Computed values

Formula & Symmetry & System & Functional & Result \\
\hline
orthorhombic GeSiO$_4$ & Cmmm, orthorhombic & F at the O position (next to 2 Ge and 1 Si), 1 in 16 & DFT-PBE & calculated maximum gap around the Fermi energy 1.829 eV; calculated E$_{LUMO}$ − E$_{HOMO}$ 0.000 eV \\
monoclinic LuTaO$_4$ (lutetium orthotantalate) & P2/c, monoclinic & (001) slab, 7.9 Å film & DFT-PBE & γ$_{surf}$ 1.37 J/m2 \\
Co2Pd & P-3m1 & Ni substituting for Co, 1 in 18 & DFT (LDA) & density of electronic states g(E) within roughly 0.4 eV on either side of the Fermi level 1.072 states/eV per atom; electron spin polarization in an energy window around E$_F$ -46.34 %; net μ$_{spin}$ per cell 31.1 μ_B; maximum spin magnetic moment on a single atom 1.683 μ_B \\
t-elemental selenium & - & substitutional Sb dopant, 11.1% Sb & PBE+D3(BJ) & lattice parameter a 4.054 Å; c lattice constant 5.159 Å; avg. dopant–NN distance (2 neighbors) 2.669 Å; volume change per atom -0.235 % \\